First-principles data

The band of the Si-N stretch of NH2 bonded to Si (3 modes per cell) at the reacting site before the step N-H* + Ru(EtCp)(dmpd) → N-Ru(EtCp)* + Hdmpd (dmpd = 2,4-dimethylpentadienyl) on NH$_{2}$/NH-terminated β-Si$_{3}$N$_{4}$(0001) (6.0 NH$_{2}$ nm⁻², 6.0 NH nm⁻²) (cell covering 1.5 square nanometres) was studied in GGA-PBEsol (remark: such values missed their lab check in r2SCAN+rVV10), where its intensity-weighted centroid of the harmonic frequencies equals 826 cm⁻¹.
Within ωB97M-V/SMD//B3LYP-D4, HF$_{2}$⁻-induced rupture of the Si–C bond of SiF$_{3}$-CH$_{2}$CH$_{2}$SiH$_{3}$ (a molecular model of SiC or SiCO) in aqueous media (explicit solvation by 3 further H2O, 1 mol dm⁻³ etchant, by an associative mechanism) (remark: this method missed its lab check; B3LYP-D4 and ωB97M-V disagree, so the saddle may be misplaced) is found to have an in vacuo electronic energy contribution to the free energy of activation at 25 °C of 48.4 kJ mol⁻¹, a continuum solvation contribution to ΔG‡ at 25 °C of -10.8 kJ mol⁻¹, a ZPE contribution to ΔG‡ at 25 °C of 6.1 kJ mol⁻¹, a thermal enthalpy term ΔH‡_therm of the Gibbs energy of activation at 25 °C of -3.1 kJ mol⁻¹ and a -TΔS term in the Gibbs free energy barrier at 25 °C of 64.2 kJ mol⁻¹.
Within r²SCAN, V_O + H near the Al$_{2}$O$_{3}$/GaN(0001) interface (interface 2 between GaN (N face, (000$\bar{1}$)) and amorphous Al$_{2}$O$_{3}$, 1.1 Å into the Al$_{2}$O$_{3}$) (remark: one site in one model; one charge is only metastable; the passivant doesn't stay bonded at the defect; the defect moves or rebonds away from this site; includes a wider rearrangement of the stack; its depth differs with its charge; the same calculation in HSE06 missed its lab check) is found to have an ε(+3/+2) − E$_{VBM}$, GaN of 3.05 eV.
Within LDA, wurtzite AlN with hafnium substituted on 6.25% of cation sites and a compensating cation-vacancy concentration of 2.08% of cation sites ((0001) film biaxially strained by -1%, one Al$_{44}$Hf$_{3}$N$_{48}$ SQS, P reversal in 48 f.u., lowest path found, path unconstrained) (remark: not checked against measurements) is found to have a barrier height for polarization switching of 85.4 meV per formula unit.
Within B2GP-PLYP-D3(BJ)//ωB97X-D3(BJ), gaseous Ti(OtBu)4 (name: tetrakis(tert-butoxo)titanium) (remark: not checked against measurements) is found to have a vertical ionization energy of 9.01 eV, an adiabatic ionization energy of 8.33 eV, an AEA of 0.27 eV and a VDE of the anion of 0.96 eV.
the reaction MoCp2Cl2* → Mo(cyclo[CCHCHCHCH])CpCl2* + H* on Mo(110) precovered with 9.1 NH per nm² (1.75 nm² of surface per periodic cell) was studied in optB88-vdW//rev-vdW-DF2 (remark: the same calculation in rev-vdW-DF2 missed its lab check on clean surfaces' barriers; the layer rearranges into a higher form than its reference, and a lower one may exist; an adsorbed state may be short-lived; the layer has a lower arrangement that the search missed; the barrier may be too low, as DFT didn't follow the whole path), where its reaction barrier measured from the adsorbed reactant equals 0.67 eV.
A surface Hf atom (bonded to 6 O, and to O of the adsorbate; 1.1 Å below the adsorbate-free surface's top heavy atom) beside reacted HCOOH (split into CHO2 (on Hf) and H (on O)) on hydroxylated monoclinic HfO2(001), with 7.6 bridging OH per nm² (coverage 0.95 per nm²) was studied in HSE06 ΔSCF on r2SCAN+rVV10 geometries (remark: its lab check passed, but had no case like this; other products may be lower; less sure for a transition metal in a compound), where its ΔBE(Hf 4f7/2) vs. the substrate peak equals 0.45 eV.
A C atom (in a molecule with no bond to the surface; bonded to 3 H and N; one of 2 alike) of intact adsorbed SiH3(NMe2) on α-cristobalite SiO2(101) with 4.9 single silanols per nm² (coverage 0.61 per nm²) was studied in r2SCAN ΔSCF on r2SCAN+rVV10 geometries (remark: not checked against measurements), where its core-level C 1s binding-energy shift (relative to C bonded to 3 H and N in gaseous SiH3(NMe2)) equals -0.05 eV, its initial-state part of the C 1s shift (relative to C bonded to 3 H and N in gaseous SiH3(NMe2)) equals 0.67 eV and its final-state (screening) part of the C 1s shift (relative to C bonded to 3 H and N in gaseous SiH3(NMe2)) equals -0.72 eV.
An In atom (neighbours O at 2.07, 2.11, 2.12, 2.12 and 2.17 Å; nearest metal In at 3.17 Å; 1.98 Å from the defect) at an O vacancy (charge +2; the missing O was bonded to 4 In; nearest metals In at 2.0 Å, In at 2.5 Å, In at 2.9 Å, In at 3.0 Å and Zn at 3.2 Å) in amorphous In-Zn oxide (In:Zn = 5:1) was studied in LAK on r2SCAN geometries (remark: such values missed their lab check, which had only other elements; a learned potential made the glass; includes a lasting rearrangement of the glass), where its ¹¹⁵In C_Q equals 201 MHz and its asymmetry η$_{Q}$ of the quadrupole coupling tensor equals 0.46.
Vacancy-mediated migration of manganese in W [Pm$\bar{3}$n, No. 223] (replacing tungsten, with a tungsten-site vacancy as its partner) was studied in optB86b-vdW on r2SCAN geometries, where its magnetic moment of Mn in the lowest-energy state equals 0.76 μ_B.
Within r2SCAN ΔSCF, a nearest-neighbor La$_{\mathrm{Zr}}$–Si$_{\mathrm{Hf}}$ pair in ordered Hf$_{0.5}$Zr$_{0.5}$O$_{2}$ [Pc, No. 7] (polar orthorhombic phase, Hf and Zr in alternate (001) planes, charge -1, atom: O with 1 Si at 1.65 Å, 1 Zr at 2.19 Å and 1 La at 2.40 Å, 1.7 Å from the defect) (remark: such values missed their lab check) is found to have an O 1s core-level shift relative to the same site in the perfect crystal of 0.40 eV, an O 1s core-level binding energy shift relative to the average over O sites in the perfect crystal of 0.18 eV, an initial-state O 1s binding-energy shift with respect to the corresponding site in the pristine crystal of -0.04 eV and a final-state contribution to the O 1s core-level shift relative to the same site in the perfect crystal of 0.44 eV.
Within r²SCAN, Va$_{\mathrm{Si}}$ migration in RuSi [Pm$\bar{3}$m, No. 221] (diffusion of a constituent element) (remark: not checked against measurements; activation energies built on it missed their lab check) is found to have a migration barrier in all three dimensions of 1.91 eV.
a short-circuited TaC(111)/HfO$_{2}$(001)/TaC(111) capacitor with a polar Pca2_1 film and Ta-terminated electrodes (thickness: 8 cation planes, electrodes: TaC (B1) strained to the film, model: abrupt single-domain, P reference: cubic fluorite) was studied in LDA on r2SCAN+rVV10 geometries (remark: the same calculation in r2SCAN+rVV10 missed its lab check; includes any change in the interface's bonding), where its ferroelectric modulation of the electron barrier height (polarisation away from minus towards the electrode) equals -0.78 eV.
Within collision-limit rate theory on r2SCAN-D4//ωB97X-D3(BJ), gas-phase ligand exchange between Hf(C$_{2}$H$_{5}$)F$_{3}$ and Zn(C$_{2}$H$_{5}$)$_{2}$ to form Hf(C$_{2}$H$_{5}$)$_{2}$F$_{2}$ and Zn(C$_{2}$H$_{5}$)F (remark: not checked against measurements; no saddle was found, and the real rate may be far lower) is found to have an upper-bound log₁₀[k$_{∞}$(100 °C)/(cm³ molec⁻¹ s⁻¹)] of -25.5, an upper-bound log₁₀[k$_{∞}$(200 °C)/(cm³ molec⁻¹ s⁻¹)] of -22.1, an upper-bound log₁₀[k$_{∞}$(300 °C)/(cm³ molec⁻¹ s⁻¹)] of -19.9 and an upper-bound log₁₀[k$_{∞}$(400 °C)/(cm³ molec⁻¹ s⁻¹)] of -18.3.
Within r²SCAN, an O atom (bonded to 1 In and 3 Zn; 2.84 Å from the defect) at interstitial H (charge -1; as a hydroxyl; nearest metals In at 2.4 Å, In at 2.7 Å, In at 2.7 Å, In at 2.8 Å and Zn at 2.8 Å) in amorphous indium-zinc oxide (2:1 In:Zn) (remark: not checked against measurements; a learned potential made the glass; the structure isn't a minimum in HSE06; it may ionize in a larger cell; metals trap two of the electrons, and in HSE06 such forms are almost never as stable as charge +1; without the cell's charged background, about 0.2 eV higher per unit of positive charge; with the core hole its sign may differ) is found to have an initial-state O 1s binding energy relative to the average for oxygen in the defect-free film of 0.10 eV and a change in the atom's initial-state O 1s binding energy on introducing the defect of -0.08 eV.
Within transition-state theory with Eckart tunneling on ωB97M-V//ωB97X-D3(BJ), the gas-phase ligand exchange Ta(N(CH3)2)5 + Si2H6 → TaH(N(CH3)2)4 + CH3N(CH3)SiH2SiH3 (remark: not checked against measurements) is found to have a common logarithm of the high-pressure limiting rate coefficient in cm³ molecule⁻¹ s⁻¹ at 100 °C of -21.3, a common logarithm of the high-pressure limiting rate coefficient in cm³ molecule⁻¹ s⁻¹ at 200 °C of -20.1, a common logarithm of the high-pressure limiting rate coefficient in cm³ molecule⁻¹ s⁻¹ at 300 °C of -19.3 and a common logarithm of the high-pressure limiting rate coefficient in cm³ molecule⁻¹ s⁻¹ at 400 °C of -18.8.
Within r²SCAN, a nearest-neighbor P$_{\mathrm{Te}}$–Va$_{\mathrm{Te}}$ pair in ZnTe (charge +1, Cs symmetry, atom: the defect's P, with 4 Zn as neighbours) is found to have an ω$_{E}$ (stiffest axis, all other atoms clamped) of 341 cm⁻¹, a ν̃_E (intermediate-stiffness axis, all other atoms fixed) of 319 cm⁻¹ and an Einstein wavenumber along the softest principal axis (all other atoms fixed) of 281 cm⁻¹.
An ordered monolayer of the phosphonic acid C12H27O3P (R-PO(OH)2 → RPO3H* + ½ H2, R = dodecyl) on clean ZrN(100) surface (4.77 molecules per square nanometre, with 1 in the computational cell) was studied in optB88-vdW on rev-vdW-DF2 geometries (remark: not checked against measurements), where its grafting energy per molecule from the vapour onto the ungrafted surface (favourable when negative) equals -5.42 eV.
the reaction 3 AlH3(N(CH3)3)(g) + IrF6(g) → Ir(s) + 3 AlHF2(g) + 3 N(CH3)3(g) + 3 H2(g) was studied in optB88-vdW//rev-vdW-DF2 (remark: this method missed its lab check, putting depositions too far uphill), where its electronic energy change of the reaction, ΔE equals -12.39 eV, its free energy of reaction, ΔG$_{r}$, at 200 °C and a partial pressure of 1 bar for each gas equals -16.06 eV, its free energy of reaction, ΔG$_{r}$, at 300 °C and a partial pressure of 1 bar for each gas equals -16.77 eV and its free energy of reaction, ΔG$_{r}$, at 400 °C and a partial pressure of 1 bar for each gas equals -17.47 eV.
Within r²SCAN, an O atom (bonded to 2 In and 2 Zn; 2.86 Å from the defect) at an O vacancy holding two H (charge +2; as one H on metal and a hydroxyl; the missing O was bonded to 4 Zn; nearest metals Zn at 1.9 Å, Zn at 1.9 Å, Zn at 2.0 Å, Zn at 2.0 Å and Ga at 3.6 Å) in a-In–Ga–Zn–O with cation ratio In:Ga:Zn = 5:1:6 (remark: not checked against measurements; a learned potential made the glass; without the cell's charged background, about 0.2 eV higher per unit of positive charge; with the core hole its sign may differ) is found to have an initial-state O 1s binding energy relative to the average for oxygen in the defect-free film of 0.45 eV and a change in the atom's initial-state O 1s binding energy on introducing the defect of 0.18 eV.
the reaction CH2CHNH2* → CHCHNH2* + H* on Co/Si-terminated CoSi2(110) was studied in r2SCAN+rVV10//rev-vdW-DF2 (remark: not checked against measurements), where its reaction energy with each species adsorbed separately equals -0.12 eV.
One H2 molecule in amorphous Si4O5N2 (at one cell's bottleneck, in a ring of 7 Si, 4 N and 3 O atoms, centred 2.22 Å from the nearest atom of the undisturbed glass, closest contact H to O 2.25 Å, at the transition state) was studied in r2SCAN+rVV10 (remark: a learned potential made the glass), where its q$_{Bader}$(molecule) equals 0.00 e, its intramolecular bond length equals 0.743 Å, its largest single-atom displacement of the glass network equals 0.17 Å and its strain energy of the glass network equals 0.07 eV.
The reaction HCl(g) → HCl(surface, split or whole) on initially bare diamond(100), with symmetric dimers (2×1), after adsorbing 7.9 HCl per nm² (simulation cell with a 1.01 nm² cross-section parallel to the surface) was studied in HSE06//r2SCAN+rVV10 (remark: r2SCAN+rVV10 missed its lab check on metals; r2SCAN+rVV10's magnetism here may be an artefact), where its coverage-averaged reaction energy, 0 → this coverage equals -3.04 eV and its mean differential reaction energy over the coverage step from 4.0 per nm² to this coverage equals -2.80 eV.
Within HSE06 (partly with r2SCAN force constants) + T-matrix and Boltzmann transport, Ce$_{\mathrm{Ga}}$ in ZnInGaO$_{4}$ [R3m, No. 160] (modeled as ordered, 1 x 10^20 defects per cm^3 of charge +1, ignoring phonon scattering by free carriers, mean over all directions) (remark: the same calculation in r2SCAN missed its lab check on dopants that give free carriers; the defect's scattering is probably a little low; the real, disordered material conducts heat much less well) is found to have a lattice thermal conductivity κ$_{L}$ at 200 K of 31.3 W m⁻¹ K⁻¹, a lattice thermal conductivity κ$_{L}$ at 400 K of 14.4 W m⁻¹ K⁻¹ and a lattice thermal conductivity κ$_{L}$ at 600 K of 9.45 W m⁻¹ K⁻¹.
Within GGA-PBEsol, Pd solute at the Σ13 (510)/[001] symmetrical tilt grain boundary of fcc Cu (1 solute atom per 0.98 nm²) (remark: only its sign in r2SCAN was checked against measurements) is found to have a Rice-Wang change in work of separation per solute atom, solute left in its as-cleaved position (negative if embrittling) of 0.44 eV.
Within r2SCAN with a full core hole, an O atom (neighbours Ga at 1.89 Å (which has 4 O), Ga at 1.92 Å (4 O), Zn at 2.07 Å (4 O), Zn at 2.25 Å (4 O)) in amorphous gallium-zinc oxide (1:2 Ga:Zn) (non-defective cell, melt-quench realization 2, spectrum broadened by 1 eV, photon energies calibrated using the experimental ZnO peak) (remark: not checked against measurements; a learned potential made the glass) is found to have an O K-edge absorption intensity at the top of peak 1 of 2 (as a cross section) of 1.47 Mb and an O K-edge XANES peak height (absolute cross section, 2nd of 2 peaks) of 0.42 Mb.
Within HSE, a nearest-neighbor C$_{\mathrm{N}}$–Ti$_{\mathrm{Al}}$ pair in AlN (charge -1, spin 1/2, about Cs symmetry, nucleus: Ti with 1 C at 1.93 Å and 3 N at 2.02 to 2.10 Å, part of the defect and with the most spin) (remark: transition-metal guests' couplings missed their lab check; the orbital term is left out, and may be large) is found to have an A$_{dip}$(⁴⁷Ti) (A∥ = A$_{iso}$ + 2A_dip) of 15.4 MHz.
A surface Ti atom (bonded to 5 N, and to C of the adsorbate; 0.1 Å below the adsorbate-free surface's top heavy atom) beside intact adsorbed MgCp2 on clean TiN(100) (coverage = 0.86/nm2) was studied in r2SCAN on r2SCAN+rVV10 geometries (remark: partly dissociated, with a bond stretched by over 18%), where its ground-state Bader charge of Ti equals 1.83 e and its final-state Bader charge of Ti, including the core-hole charge equals 1.45 e.
Within LDA, antipolar orthorhombic Hf$_{0.5}$Zr$_{0.5}$O$_{2}$ (space group Pbca) with an anion-site N fraction of 3.12% and a compensating O-site vacancy fraction of 1.56% (-2% biaxial strain relative to the polar phase's (111) plane, lowest-energy orientation for this phase, one Hf$_{16}$Zr$_{16}$O$_{61}$N$_{2}$ SQS cell) (remark: not checked against measurements) is found to have a film energy relative to the polar orthorhombic phase (Pca2_1) film of -13.5 meV per formula unit.
Fe$_{\mathrm{i}}$ in GaN (net spin moment: 4 μB for charge +2, 3 μB for charge +1) was studied in r²SCAN (remark: such values missed their lab check), where its Franck–Condon energy E$_{FC}$ in final charge state +2, from the ground-state geometry of initial charge state +1 equals 0.65 eV, its Huang–Rhys factor S for relaxation in charge state +2 from the geometry of charge state +1 equals 25, its energy of the effective phonon mode at charge +2, 1D configuration coordinate for the +2/+1 transition equals 21 meV, its Franck–Condon energy E$_{FC}$ in final charge state +1, from the ground-state geometry of initial charge state +2 equals 0.75 eV, its Huang–Rhys factor S for relaxation in charge state +1 from the geometry of charge state +2 equals 26 and its energy of the effective phonon mode at charge +1, 1D configuration coordinate for the +2/+1 transition equals 24 meV.
Within r2SCAN on r2SCAN+rVV10 geometries, an O atom (in C4H10AlO; bonded to C and Al; accepting an H bond from O) of the adsorbed product of the step O-H* + AlMe2(OiPr) → O-AlMe(OiPr)* + CH4 on amorphous Ta2O5 with 4.7 OH per nm² (coverage 0.79 per nm²) (remark: one small patch, and a learned potential made the glass; the surface is metastable, as it has a lower form; the product may have lower forms) is found to have a ground-state Bader charge of O of -1.37 e, a final-state Bader charge of O, including the core-hole charge of -0.78 e and an adsorbate Bader electron gain in the core-hole state (overstates charge transfer) of 0.13.
A surface Ge atom (bonded to 3 Ge, and to Ga of the adsorbate; 0.2 Å below the adsorbate-free surface's top heavy atom) beside intact adsorbed GaEt3 on Ge(100)-p(2×2) (clean, buckled dimers) (coverage = 0.78/nm2) was studied in r2SCAN+rVV10 (remark: at best metastable, as a reacted form is lower), where its minimum Ge–Ge bond length equals 2.48 Å, its d$_{max}$(Ge–Ge) equals 2.50 Å and its distance from surface Ge to the bonded Ga atom of the adsorbate equals 2.62 Å.